Calculated properties

At the optB88-vdW//r2SCAN+rVV10 level, the reaction Ti(NMe2)4 → Ti(NMe2)3* + NMe2* (Ti(NMe2)4 = tetrakis(dimethylamido)titanium) on amorphous TiO2 with 4.1 OH per nm² (1.46 nm² cell) (remark: not checked against measurements; one patch of a glass that a learned potential made) shows a reaction energy (from the separated reactants to the adsorbed products, with the surface annealed) of -2.09 eV.
According to RPBE//rev-vdW-DF2, the reaction AlI* + H* → Al* + HI* on Al/Ir-terminated IrAl(110) (remark: this method puts whole depositions too far uphill) has a reaction energy (each species adsorbed separately) of 2.34 eV.
At the r2SCAN+rVV10 level, the etch step *WBr + *Br → WBr2(g) (the W is an adatom, and takes Br from the terrace) on W(110) with 0.9×10¹⁴ cm⁻² Br adsorbed on the terrace (1.13 nm² slab cell) (remark: not checked against measurements; the initial surface has a lower form; the open-shell product is less sure) shows a reaction energy (to the separated products) of 6.99 eV.
At the RPBE//r2SCAN+rVV10 level, the reaction Cl* + H* → HCl(g) (recombinative desorption) at the two atoms of one dimer (Si-Cl and Si-H) on otherwise H-terminated Si(001)-2×1 with −3.0% in-plane strain (in-plane supercell area 2.22 nm²) (remark: not checked against measurements) shows a reaction energy (to the separated products) of 2.44 eV, a reaction energy (to the adsorbed products, before desorption) of 2.49 eV and a desorption energy of the gaseous product of -0.05 eV.
At the rev-vdW-DF2 level, CH₃C(CH₃)NC(CH₃)(O)O* → CH₃C(CH₃)N* + CH₃C(O)O* on Cu(111) (remark: not checked against measurements) shows a reaction energy (each species adsorbed separately) of -1.28 eV.
According to optB88-vdW//rev-vdW-DF2, *N₂H₄ → *NH₂NH + *H on Mo(110) predosed with oxygen to 8.0 atoms nm⁻² (slab cell with a surface area of 1.12 nm²) (remark: not checked against measurements) has a reaction energy (each species adsorbed separately) of -0.66 eV.
According to RPBE//rev-vdW-DF2, loss of one H atom from adsorbed AlHBr₂ to the surface, forming AlBr₂* and H*, on Al-terminated Al₃Ta(110) (remark: this method puts whole depositions too far uphill) has a reaction energy (each species adsorbed separately) of 0.65 eV.
According to r2SCAN+rVV10, the reaction AsH3(g) → AsH2* + H* (dissociative adsorption; AsH2 goes to the Ge atom and H to the Si atom) at the two atoms of one dimer (bare Si and bare Ge) on clean Si0.5Ge0.5(001)-2×1, strained to the lattice of Si (−2.0%) (2.36 nm² cell) (remark: not checked against measurements; one random arrangement of the alloy) has a reaction energy (from the separated reactants to the product) of -2.21 eV.